Zr2PbC MAX phase | r²SCAN | modulus of rigidity (G) 77 GPa | Young's modulus 191 GPa
orthorhombic Sr3Sb4 (No. 43) | r²SCAN+rVV10 | formation enthalpy -1.01 eV/atom
tetragonal ordered Hf0.5Zr0.5C (No. 123), (001) surface | r²SCAN | γ_surf 1.79 J/m^2
pyrite-type PtP2, (100) surface | r²SCAN+rVV10 | E_vac − E_VBM 5.63 eV
cubic Pd7In (No. 225) | r²SCAN | theoretical density 11.59 g/cm³ | energy above the lowest-energy combination of other phases 13 meV per atom | cohesive energy per atom 4.13 eV/atom | DOS(EF) 1.35 per eV per atom
In8Te12Se3 (C2/c) | r²SCAN+rVV10 | magnetization M 0.00 Bohr magnetons per atom
ScZr2Si2 (P4/mbm), (201) surface | r²SCAN | γ_surf 1.79 J/m^2
Cd2Zn2Te3Se (C2) | HSE | calculated minimum direct band gap 1.76 eV
tetragonal MgCdSn2As4 (No. 82) | HSE | Nv*K* for holes (HSE06) 1.0 | smallest principal hole effective mass (HSE06) 0.38 m₀ | mh* in the heaviest direction (HSE06) 0.50 m₀ | minimum vertical separation between the two highest valence bands near the VBM (HSE06) 0.05 eV | assured valence-band Fermi surface complexity factor Nv*K* from HSE06 1.0 | assured DOS mass md* for holes from HSE06 0.45 m₀
Cu2InAlS4 (I-4) | the study of doping limits (r²SCAN+rVV10, against HSE06's band edges) | E_CBM − E_pin for n-type doping 0.51 eV | EF − EV at the p-type doping limit -0.11 eV
triclinic Y11FeF36 (No. 1) | r²SCAN | formation enthalpy -4.28 eV/atom
NaV2O4 (Pmmn), (100) surface, on: anion | r²SCAN+U | anion-site hydrogen adsorption energy ΔE_ads -0.36 eV